Computed values

With r2SCAN, we obtain for Cd substituting for Cu in SrPt2CuGa (I-4m2) (1 in 5) a density of electronic states g(E) within roughly 0.4 eV on either side of the Fermi level of 0.402 states/eV per atom.
With HSE06, we obtain for B replacing C (next to 2 Ta and 4 Ti) in Ti5Ta3C4 (Cm, monoclinic) (on 1 of 8 sublattice sites) a density of electronic states g(E) within roughly 0.4 eV on either side of the Fermi level of 0.405 states/eV per atom.
With PBEsol, we obtain for the BaGaSnSb3 (010) surface (P2_1/m, monoclinic) (thickness t = 6.7 Å) a density of electronic states g(E) within roughly 0.2 eV on either side of the Fermi level of 0.414 states/eV per atom.
With HSE06, we obtain for Te replacing As in MgSiPAs (I2_12_12_1, orthorhombic) (on 1 of 10 sublattice sites) a computed maximum gap around the Fermi energy of 1.818 eV and a computed E_LUMO − E_HOMO of 0.000 eV.
Calculations on a two-dimensional (2D) nanosheet of Hf4TiSSe9 (Cm, monoclinic) (1-layer slab) with LDA yield a valence band maximum below the vacuum level of 5.68 eV.
With r2SCAN, we obtain for the antifluorite Li2S (110) surface (thickness t = 22.1 Å) a surface energy per unit area of 0.60 J/m².
Calculations on Y2Sc8AlGaN12 (Cm, monoclinic) with PET-OMat-S+D3(BJ) (machine-learned potential) yield an atomic volume of 11.3 Å³ per atom.
Calculations on a two-dimensional (2D) nanosheet of TiMo2S5Se with PBEsol (remark: doubtful) yield a valence band maximum below the vacuum level of 5.90 eV.
With HSEsol, we obtain for In2Ga3AlAs6 (P2, monoclinic) a computed maximum gap around the Fermi energy of 1.002 eV and a computed E_LUMO − E_HOMO of 1.002 eV.
Calculations on Sr replacing Ca in Ca2LaAl9 (R-3m, rhombohedral) (on 1 of 8 sublattice sites) with PBEsol yield a ΔE_sub of 0.23 eV.
Calculations on the In3Al2AsSb4 (100) surface (I-4m2, tetragonal) (thickness t = 8.9 Å) with WC yield a valence band maximum below the vacuum level of 4.51 eV.
Calculations on Y3MnAl3Ge2 (P-62m) with PET-OMat-S (machine-learned potential) (remark: not the ground state) yield a ΔHf of -0.66 eV atom⁻¹.
Calculations on Ba2Y4Se5S (C2/m) with r2SCAN yield an atomic volume of 26.7 Å³ per atom.
With HISS, we obtain for the KZrSe2F (010) surface (P2_1/m, monoclinic) (thickness t = 5.7 Å) a computed Eg (direct) of 1.774 eV.
With r2SCAN, we obtain for Mo replacing Nb (14-fold site) in Ta4Nb3V (P4/mmm, tetragonal) (on 1 of 12 sublattice sites) a ΔE_sub of -0.35 eV.
With HISS, we obtain for a sheet of InAlCl6 a CBM depth below vacuum of 3.42 eV.
Calculations on the BaNbRhAs2 (100) surface (I-4m2, tetragonal) (thickness t = 6.1 Å) with r2SCAN yield a mean nearest-neighbour (NN) spacing of 2.659 angstrom, a film thickness (nucleus to nucleus) of 4.349 angstrom and a minimum distance between any two atoms of 2.433 angstrom.
With HSE12, we obtain for the (11-20) surface of CdIn4P4Se (R3m) (6.3 Å film) a CBM depth below vacuum of 4.23 eV.
With r2SCAN, we obtain for Mo2HfTaC2N2 (C2/m, monoclinic) a density of electronic states g(E) within roughly 0.4 eV on either side of the Fermi level of 0.429 states/eV per atom.
Calculations on NbWAl6 (C2/m) with r2SCAN yield an a-axis lattice constant of 9.214 angstrom, a lattice parameter b of 3.852 angstrom, a cell parameter along the c axis of 7.549 angstrom, a calculated density of 5.962 g/cm^3, a mean nearest-neighbour (NN) spacing of 2.684 angstrom and an angle β between the conventional lattice vectors a and c of 114.2 °.
With r2SCAN, we obtain for a neutral Br interstitial in Ba4PtPdBr2 (P2/m, monoclinic) (supercell of 32 atoms) a largest atomic shift in the host crystal of 0.717 angstrom.
With HSE06, we obtain for CrSnO4 (I-4m2) a magnetic moment per atom of 0.33 μB per atom.
Calculations on a film with its surfaces parallel to the (001) planes of Ca2CdO3 (~10 Å slab cut parallel to the {110} planes of the cubic parent structure) with rMGGAC yield a CBM depth below vacuum of 1.24 eV.
Calculations on the CuAu5Sn4 (110) surface (I4, tetragonal) (thickness t = 11.8 Å) with N12 yield an E_vac − EF of 3.97 eV.
With vdW-DF-cx, we obtain for Zn replacing Pt (7-fold site) in Nb4Pt5Sn5 (P1, triclinic) (on 1 of 10 sublattice sites) (remark: doubtful: the moment doesn't fit the electron count, so bands are partly filled on this k-mesh) a total spin moment per cell of 0.863 μB and a max. atomic spin moment ms of 0.249 μB.
With r2SCAN, we obtain for Li2TiO3 (C2/c) an atomic volume of 8.6 Å³ per atom.
Calculations on Ti2IrCo2NiAl2 (P-4m2) with r2SCAN yield a magnetic moment per atom of 0.37 μB per atom.
Calculations on SrAgP (P6_3/mmc, hexagonal) with HSE03 yield a computed maximum gap around the Fermi energy of 0.732 eV and a computed E_LUMO − E_HOMO of 0.732 eV.
Calculations on the RhPtCu2 (11-20) surface (R3m, rhombohedral) (thickness t = 4.0 Å) with PBEsol yield a surface energy per unit area of 2.27 J/m².
Calculations on Na replacing Li in layered LiNbO2 (25% Na doping) with evGW@r2SCAN yield a computed E_LUMO − E_HOMO of 2.645 eV.
With r2SCAN+SOC, we obtain for the neutral C vacancy in Hf2CN (R3m, rhombohedral) (supercell of 28 atoms) a density of electronic states g(E) within roughly 0.4 eV on either side of the Fermi level of 0.381 states/eV per atom.
With HSE06, we obtain for the neutral Sn vacancy (site 6 of 8) in Au3Cu5Sn8 (P3m1, trigonal) (48-atom cell, chemical potentials of the pure elements) (remark: doubtful: it includes the strain energy of another functional's geometry) an energy of formation of 1.12 eV.